DFT results

According to r2SCAN meta-GGA, the F-for-O substitution in amorphous Ga-Zn oxide with 1 Ga to every 5 Zn (defect charge +1, fluoride anion with Zn–F bonds of 1.95 Å and 1.97 Å) (remark: a learned potential made the glass) has a highest defect-mode frequency in the harmonic, fixed-host approximation of 384 1/cm and an atoms-in-molecules (AIM) charge on that fluorine atom of -0.79 e.